[transition-state theory on optB88-vdW//r2SCAN+rVV10] bare copper(110), reaction [C6H6N]* + MoCl5 → Cl* + [C6H6N]MoCl4* at a full inhibitor layer of aniline (bound by aniline → C6H6N* + ½ H2; 3.7 per nm²), at a gas pressure of 10 Pa, in a 1.08 nm² simulation cell (remark: not checked against measurements; a lower path may exist; an unconfirmed saddle; each molecule is taken to wait as the bound ion; the adsorbed precursor is ionized, so this holds only at about one per cell; the product can fall back, so it assumes a further step that takes 1 s; with estimated vibrations): log10 of the net rate per site in s⁻¹ at 250 °C, for this reaction in the absence of competing ones = -3.6, log10 of the net rate per site in s⁻¹ at 400 °C, for this reaction in the absence of competing ones = -5.9, log10 of the net rate per site in s⁻¹ at 550 °C, for this reaction in the absence of competing ones = -7.4
[transition-state theory on ωB97M-V//r2SCAN+rVV10] hydroxylated monoclinic HfO2(-111), with 2.3 terminal OH and 2.3 bridging OH per nm², reaction O-H* + HfCl4 → O-HfCl3* + HCl at a full inhibitor layer of (dimethylamino)trimethylsilane (bound by SiMe3(NMe2) + H* → SiC3H9* + C2H7N; 3.1 per nm²), 1.31 nm² cell, gas at 10 Pa (remark: not checked against measurements; a higher saddle may lie on the way; an unconfirmed saddle; other bonds change too; with estimated vibrations): log10 of the net rate per site in s⁻¹ at 150 °C, for this reaction in the absence of competing ones = -30.8, log10 of the net rate per site in s⁻¹ at 250 °C, for this reaction in the absence of competing ones = -25.2, log10 of the net rate per site in s⁻¹ at 350 °C, for this reaction in the absence of competing ones = -21.4